DFT results

Compound & Case & Functional & Remark & Result \\
\hline
α-Al2O3(0001) hydroxylated to 15.3 bridging OH/nm² & reaction O-H* + Ti(C5Me5)(OMe)3 → O-Ti(C5Me5)(OMe)2* + MeOH (first ligand exchange), 1.37 nm² cell & HSE06-D3(BJ)//r²SCAN+rVV10 & not checked against measurements; other bonds change too & energy of reaction ΔE_r (reactants and products both separated) -0.23 eV; E(adsorbed products before desorption) − E(separated reactants) -0.97 eV; desorption energy E_des of the gaseous product 0.74 eV \\
the reaction Al(CH3CH(CH2)CH3)3* → Al(CH3CH(CH2)CH3)2* + CH3CH(CH2)CH3* on Al-terminated RuAl(100) precovered with 1.9 Me-amd per nm² & 1.61 nm² cell, Me-amd: N,N'-dimethylacetamidinate & harmonic transition-state theory on RPBE//rev-vdW-DF2 & the barrier may be far too high, as the path may not begin at the reactant's lowest pose; the saddle has no imaginary mode on a rigid slab; may be too fast, as any rise to the separated fragments isn't counted; the reactant is unbound in this method, so this means little & log10 of the forward rate constant in s⁻¹ at 200 °C 13.0; log10 of the forward rate constant in s⁻¹ at 300 °C 13.1; log10 of the forward rate constant in s⁻¹ at 400 °C 13.1 \\